Simulation summary

Task: estimate the r2SCAN result for neutral K_i in dipotassium diselenide in No. 189 (K-rich limit, 36-atom supercell).
Answer: energy of formation -0.52 eV

Task: estimate the HSE06 result for neutral Vac_Sr (next to 4 Ag and 3 Ga) in Sr2AgGa in No. 11 (32-atom supercell, elemental reference states) (remark: doubtful: it includes the strain energy of another functional's geometry).
Answer: energy of formation 1.89 eV